At the PBE0-D3(BJ)//ωB97X-D3(BJ) level, the gas-phase ion-pair formation e⁻ + Al(CH2Ph)Cl2 → AlCl2⁻ + CH2Ph⁺ + e⁻ (remark: not checked against measurements) shows a 0 K thermochemical threshold energy of 7.91 eV.